Computed values

- Zr monomer on Co(0001): RPBE nearest-neighbor Co distance at the saddle point of the minimum-barrier hop 2.33 angstrom, transition-state height above the clean surface's topmost atom, for the lowest-barrier hop 1.87 angstrom, Bader charge at the transition state of the lowest-barrier hop 1.01 e, size of the adatom's Hirshfeld spin moment at the activated state of the easiest hop 0.85 μ_B